Computed values

PBEsol run on trigonal C₅SiV₄W₂ (P3m1, trigonal) (remark: without LO-TO splitting) finished: highest optical phonon frequency at Γ = 730 cm^-1
r²SCAN run on monoclinic Ag₄InSn (C2/m, monoclinic) (remark: without LO-TO splitting) finished: highest optical phonon frequency at Γ = 146 cm^-1
MEAM (force field) run on tetragonal CoNi₅ (P4/mmm, tetragonal) (remark: without LO-TO splitting) finished: highest optical phonon frequency at Γ = 319 cm^-1
r²SCAN run on tetragonal InNiSi₂Y (I4̄m2, tetragonal) (remark: without LO-TO splitting) finished: highest optical phonon frequency at Γ = 459 cm^-1
PBEsol run on trigonal BaHInSn (P3m1, trigonal) (remark: without LO-TO splitting) finished: highest optical phonon frequency at Γ = 1023 cm^-1
r²SCAN run on W3Mo5 (P4/mmm), on the lattice of W3Cr5 (remark: without LO-TO splitting) finished: highest optical phonon frequency at Γ = 330 cm^-1
PET-MAD-S 1.6 (machine-learned potential) run on Ga3Al3P2As4 (P3m1) (remark: without LO-TO splitting) finished: highest optical phonon frequency at Γ = 437 cm^-1
HISS run on tetragonal Cd₂HgMgTe₄ (P4̄2m, tetragonal), at 4 GPa (remark: without LO-TO splitting) finished: highest optical phonon frequency at Γ = 286 cm^-1
HSE06 run on tetragonal BC₂Mg₂ (I4/mmm, tetragonal) (remark: without LO-TO splitting) finished: highest optical phonon frequency at Γ = 1491 cm^-1
PBEsol run on Ti6O (P-31m) (remark: without LO-TO splitting) finished: highest optical phonon frequency at Γ = 516 cm^-1
PET-OMAD-S (machine-learned potential) run on tetragonal Cu₃Nb (I4/mmm, tetragonal) (remark: without LO-TO splitting) finished: highest optical phonon frequency at Γ = 235 cm^-1
HSE06 run on Ti3Ni2Ga (P4/mmm) (remark: without LO-TO splitting) finished: highest optical phonon frequency at Γ = 278 cm^-1